{"formula": "Cu_2 cluster on Ru(0001) with a 1/4 ML (2×2) O overlayer in hcp hollow sites", "case": "lowest-energy structure found, unreacted with the surface", "xc": "r2SCAN+rVV10", "remark": "this method missed its lab check; the slab's magnetism may be an artefact", "binding energy per atom against isolated adatoms (positive if bound) [eV]": 0.18, "energy to detach one atom as an isolated adatom [eV]": 0.37, "energy per atom relative to the bulk metal [eV]": 0.79, "binding energy per atom against free atoms (positive if bound) [eV]": 3.35}
{"formula": "ScCu2", "sg": "I4/mmm", "case": "r2SCAN structure", "xc": "HSE06", "product ρλ of resistivity and mean free path (constant mean free path, along a) [×10⁻¹⁶ Ω m²]": 13.6, "product ρλ of resistivity and mean free path (constant mean free path, along c) [×10⁻¹⁶ Ω m²]": 15.5, "product ρλ of resistivity and mean free path (constant mean free path, from the conductivity's mean over directions) [×10⁻¹⁶ Ω m²]": 14.1}